silver metaphosphate (AgPO₃) (P2₁2₁2₁), gap: HSE06, wavelength: 1550, thickness: 500
functional: r2SCAN+rVV10 with independent particles and HSE06's gap
difference in optical absorption threshold between polarizations: 0.12 eV
optical absorption coefficient α at 1550 nm: 0.00 per μm
high-frequency dielectric constant ε∞ in the independent-particle approximation: 3.09
V-number: 51.3

SnSe (I4mm)
functional: r2SCAN+rVV10
E_f: -0.44 eV atom⁻¹
experiment: SnSe (Pnma): formation enthalpy = -94.1 kJ/mol (298 K)

BaCRu (P4₂/mmc)
functional: r2SCAN+rVV10
remark: the magnetic order is undecided
largest site-resolved magnetic moment: 0.15 μB
net magnetization: 0.05 T
magnitude of the spin polarisation P at the Fermi energy: 16 %
ferromagnetic stabilization energy relative to the lowest competing magnetic order: 3.5 meV per magnetic atom

O₆P₂Pb (P2₁/c)
functional: r2SCAN meta-GGA
magnetization M: 0.00 Bohr magnetons per atom

Al₃BeScZr (R-3m)
functional: isotropic Eliashberg theory in PBEsol
isotropic Migdal–Eliashberg critical temperature: 0.2 K

cesium hexafluoroantimonate (CsSbF₆) (R-3)
functional: HSE06 hybrid DFT
computed Eg: 7.85 eV

CuSn₂Sr (Cmcm)
functional: r2SCAN meta-GGA
flat-surface solar absorptance: 45 %
plasmonic figure of merit −ε′/ε″ at 633 nm: 0.00
reflectance (633 nm): 49 %
luminous transmittance in daylight (10 nm film): 29 %

Li₆Mg₂Si₃ (Immm)
functional: r2SCAN meta-GGA
magnetization M: 0.00 Bohr magnetons per atom

BF₅Li₂ (I4₁/amd)
functional: r2SCAN meta-GGA
crystallographic density Dx: 2.51 g/cc
formation energy ΔEcp relative to the most competing phases: 25 meV atom⁻¹
E_coh per atom: 4.86 eV atom⁻¹

CaHTeI (Pmn21)
functional: G₀W₀@r2SCAN (with r2SCAN's spin-orbit coupling added)
computed lowest direct G₀W₀ quasiparticle gap including SOC: 4.89 eV
computed Eg,dir − Eg (G0W0+SOC): 0.00 eV

ScAlN2 (R3m)
functional: r2SCAN+rVV10
E_f: -1.65 eV atom⁻¹

MgZr2S4 (Fd-3m)
functional: r2SCAN meta-GGA
E_f: -1.73 eV atom⁻¹

sodium digermanate (Na₂Ge₂O₅) (P2₁/c)
functional: r2SCAN meta-GGA
cell volume per atom: 14.1 Å^3/atom

B₂C₂Y (Pbcn)
functional: r2SCAN meta-GGA
E_f: -0.41 eV atom⁻¹

Br₆CdCs₂Sr (I4/m)
functional: r2SCAN+rVV10
magnetization M: 0.00 Bohr magnetons per atom

tetragonal silver indium diselenide
functional: r2SCAN+rVV10
hole effective mass in the heaviest direction: 0.76 m0
vertical energy spacing from the valence band edge to the next band below: 0.18 eV
minimum energy separation to the next conduction band for states near the CBM: 2.24 eV
smallest energy separation to the next band among states near the valence band maximum: 0.10 eV
magnitude of the exchange splitting of the conduction band edge: 0.00 eV
absolute VBM offset between spin channels: 0.00 eV